Simulation summary

rock-salt NaCl in Fm-3m, neutral Na vacancy, 32-atom cell, Na-rich | GGA-PBE (remark: doubtful: it includes the strain energy of another functional's geometry) | formation energy E_f: 4.95 eV